[the RPA on formation and cohesion (on r²SCAN's orbitals)] orthorhombic CaLaGa3 in #63: RPA energy of formation ΔEf = -0.65 eV per atom